Within vdW-DF2, GaAlSb2 (space group Pmm2) is found to have a calculated electronic band gap of 0.47 eV.